Crystal; Symmetry; System; Theory; Remark; Result
m-HfO2; -; sulfur-fluorine pair (S_O–F_O); HSE06; "F_O–S_O(+7) is lower with its parts further apart; F_O–S_O(+7) may not be converged; a level of F_O–S_O may be missing"; "metastable (7+/6+) CTL above the VBM 1.31 eV; metastable (7+/6+) CTL below the CBM 4.38 eV"
monoclinic ZrO2; P21/c; Ca on Zr's site next to Ga on Zr's site; r²SCAN; the host may rearrange around Ca_Zr–Ga_Zr(-1); metastable (-/2-) CTL above the VBM 1.10 eV
α-Al2O3; -; oxygen-hydrogen pair (O_i–H_i); HSE06; the host may rearrange around H_i–O_i(-3); "metastable (2-/3-) CTL above the VBM 5.17 eV; metastable (2-/3-) CTL below the CBM 2.93 eV"